We ran LAK on r2SCAN geometries on an In atom (bonded to 6 O at 2.16 to 2.32 Å) in amorphous indium gallium zinc oxide with an atomic ratio of In:Ga:Zn = 4:1:1 (quenched, defect-free, sample ID 4) (remark: such values missed their lab check, which had only other elements; a learned potential made the glass) and found that its quadrupole coupling C_Q of ¹¹⁵In is -169 MHz.

We ran PBEsol + transition-state theory with r2SCAN vibrations on Cu on Al's site paired with one Al vacancy in CuAl in #12 (beta = 125°) (remark: the same calculation in r2SCAN missed its lab check on diffusion in compounds; its lowest form is Cu vacancy plus 2 × Cu on Al's site; a lower path may exist) and found that its log10 of the defect's own diffusion coefficient in cm²/s at 300 °C (along a) is -14.9.